DFT results

La2NiSi3 (lanthanum nickel silicide) (P6/mmm) by r²SCAN -> mean Bader charge on lanthanum atoms 1.48 e, mean Bader charge on nickel atoms -0.77 e, mean Bader charge on silicon atoms -0.73 e
Ti7TaN8 (titanium tantalum nitride) (Fm-3m) by r²SCAN -> mean Bader charge on titanium atoms 1.81 e, mean Bader charge on tantalum atoms 2.15 e, mean Bader charge on nitrogen atoms -1.85 e
Ba(OH)I·4H2O (P-1) by r2SCAN+rVV10 -> mean Bader charge on barium atoms 1.68 e, mean Bader charge on oxygen atoms -1.28 e, mean Bader charge on hydrogen atoms 0.60 e, mean Bader charge on iodine atoms -0.72 e
orthorhombic FeAlO3 by r2SCAN+U -> mean Bader charge on iron atoms 1.92 e, mean Bader charge on aluminum atoms 2.58 e, mean Bader charge on oxygen atoms -1.50 e